Computed values

WC run on Cs2SnGeBr3Cl3 (Pmmm) (remark: doubtful: it includes the strain energy of another functional's geometry) finished: formation energy referenced to the P4/mmm phases of Cs2SnGeBr6 and Cs2SnGeCl6 = -3.409 meV per atom